{"compound": "K5NbO5 (potassium niobium oxide)", "space_group": "Pbcm, #57", "method": "r2SCAN", "B_0 [GPa]": 34}
{"compound": "Mg2Sn2SbP3", "space_group": "C2, #5", "method": "r2SCAN+rVV10", "B_0 [GPa]": 57}
{"compound": "Ag2MgSiS4", "space_group": "I-42m, #121", "method": "r2SCAN", "B_0 [GPa]": 64}
{"compound": "Ni5Ge3 (nickel germanide)", "space_group": "C2/c, #15", "method": "PBEsol", "B_0 [GPa]": 183}
{"compound": "Ag2HgGeS4", "space_group": "Pc, #7", "method": "r2SCAN", "B_0 [GPa]": 57}
{"compound": "Fe3Co7", "space_group": "C2/m", "method": "r2SCAN+rVV10", "B_0 [GPa]": 208}
{"compound": "As2S5", "space_group": "Fdd2, #43", "method": "r2SCAN+rVV10", "B_0 [GPa]": 11}
{"compound": "MgAl2Si2O8", "space_group": "P-1, #2", "method": "r2SCAN+rVV10", "B_0 [GPa]": 107}
{"compound": "CaPb3Se4 (calcium lead selenide)", "space_group": "Pm-3m, #221", "method": "r2SCAN+rVV10", "B_0 [GPa]": 54}
{"compound": "YGe3 (yttrium germanide)", "space_group": "Cmcm, #63", "method": "r2SCAN", "B_0 [GPa]": 81}
{"compound": "GaPO4", "space_group": "I-4, #82", "method": "PBEsol", "B_0 [GPa]": 25}
{"compound": "Y2Ni3Si5 (yttrium nickel silicide)", "space_group": "Ibam, #72", "method": "r2SCAN", "B_0 [GPa]": 143}